DFT results

mercury tantalum oxide HgTaO₃ (Pm3̄m, cubic); SevenNet-0 (machine-learned potential) (remark: without LO-TO splitting); highest zone-center phonon 431 cm⁻¹
ordered Sc₀.₅Ga₀.₅N (P4/mmm, tetragonal); DFT (PBEsol); elastic constant C44 155.6 GPa
ordered ZnGe₀.₅Si₀.₅N₂ (P2₁, monoclinic), biaxially strained by -3% in the (001) plane; DFT (PBEsol); electron effective mass 0.28 electron masses
Ga₆PAs₅ (P3m1, trigonal); r2SCAN meta-GGA; calculated band gap 1.11 eV
ordered ZrW₀.₅Mo₀.₅S₄ (P3m1, trigonal), under 1 GPa pressure; GFN1-xTB (tight binding) (remark: doubtful: it relaxed to a cell whose proportions differ from the given one's by over 8%); volume 18.9 Å³ per atom
ordered Si₀.₅Ge₀.₅ (R3m, rhombohedral), biaxially strained by -2% in the (112̄0) plane; GFN1-xTB (tight binding); energy relative to the unstrained cell 8.844 meV/atom; mean in-plane stress, positive in tension -3.043 GPa
CuInSn2P4 (I-4), -1.2% uniaxial strain along [001]; PET-MAD-S 1.6 (machine-learned potential); energy relative to the unstrained cell 0.542 meV/atom; uniaxial stress, positive in tension -0.623 GPa
magnesium beryllium oxide MgBeO₂ (P3m1, trigonal); DFT (PBEsol); static dielectric constant 10.5